Simulation summary

r²SCAN run on Sn-substituted GaN (P63mc, N-site dopant fraction 2.78%, dopant concentration 1.2×10²¹ cm⁻³), periodically doped with neutral impurities, r2SCAN cell parameters from before doping, excluding SOC (remark: not checked against measurements) finished: magnetic moment per dopant atom = 0.99 Bohr magnetons, spin magnetic moment at the Sn site = 0.29 Bohr magnetons, spin magnetic moment on the atoms coordinating Sn = 0.16 Bohr magnetons
r2SCAN+rVV10//rev-vdW-DF2 run on HI adsorbed on Al-terminated Al3Ti(110) precovered with 6.4 I per nm², 1.4 nm² cell (remark: the same calculation in rev-vdW-DF2 missed its lab check on clean surfaces; the layer has a lower arrangement that the search missed) finished: adsorption energy E_ads (negative = bound) = -0.30 eV